Simulation summary

gas-phase reaction [Sn(OEt)2]2 → 2 Sn(OEt)2 by a collision-limit estimate on ωB97M-V//PBE0-D3(BJ) (remark: not checked against measurements) → log10 of an upper bound on the high-pressure rate constant in s⁻¹ (200 °C) 0.5, log10 of an upper bound on the high-pressure rate constant in s⁻¹ (300 °C) 3.8, log10 of an upper bound on the high-pressure rate constant in s⁻¹ (400 °C) 6.2